Calculated properties

Formula	Space group	Case	Method	Remark	Formation enthalpy [eV/atom]	experiment
TiSn2S4TeSe	Cm	-	rVV10	-	-0.61	-
HfV2SnS8	Pm	sheet, 1 layer	r2SCAN+D3(BJ)	-	-1.03	-
Sc3YTe8	C2	-	optPBE-vdW	doubtful: it includes the strain energy of another functional's geometry	-1.05	-
Ti3Ru	Immm	-	DFT (LDA)	-	-0.42	-
MgCdSTe	Pmc21	-	MACE-MPA-0 (machine-learned potential)	-	-0.85	-
Pd3MoHf4	P4/mmm	-	DFT-r2SCAN	-	-0.51	-
Ta2Cr2C3	C2/m	-	DFT-r2SCAN	-	-0.39	-
Co3WTa	Cc	-	mBEEF	doubtful: it includes the strain energy of another functional's geometry	0.02	-
Cs2Tl3Br5	C2/m	-	PET-MAD-S 1.6+D3(BJ) (machine-learned potential)	-	-1.53	-
Ga3Al3Zn2Fe	P-62m	-	DFT-PBEsol	-	-0.06	-
AlGaBAs3	Cm	-	DFT-r2SCAN	-	-0.27	-
C40 TiSi2	P6_222	-	DFT-HSE06	doubtful: it includes the strain energy of another functional's geometry	-0.56	TiSi2 (orthorhombic, Fddd): formation enthalpy = -42.9 kcal/mol
Cu2In3TlCl4Br4	Amm2	-	DFT-r2SCAN	doubtful: it includes the strain energy of another functional's geometry	-0.81	-
ScAl2B3N6	P31m	-	MACE-MPA-0 (machine-learned potential)	-	-0.92	-
AuZn3Pt8Ni8Sc4	Fmm2	-	PET-OMat-S (machine-learned potential)	-	-0.60	-
Pt3Pd5W	Imm2	-	mBEEF	doubtful: it includes the strain energy of another functional's geometry	-0.18	-
FeW2B2	P4/mbm	-	TM	doubtful: it includes the strain energy of another functional's geometry	-0.46	-
Bi4Si3O12	I-43d	-	DFT-PBEsol	-	-2.11	-
ordered Ba0.75Ca0.25	P4/mmm	-	PET-OMAD-S (machine-learned potential)	-	0.01	-
Al2ZnCu3	Imma	-	DFT-r2SCAN	-	-0.19	-
In2BP3	I-4m2	-	MACE-MPA-0 (machine-learned potential)	-	0.04	-
YLaO2Te	I4mm	-	r2SCAN+rVV10	-	-3.31	-
BiSnTi4N2	P-6m2	-	DFT-HSE06	doubtful: it includes the strain energy of another functional's geometry	-1.02	-
YCa4Se5	I4/mmm	-	PET-MAD-S 1.6 (machine-learned potential)	-	-2.25	-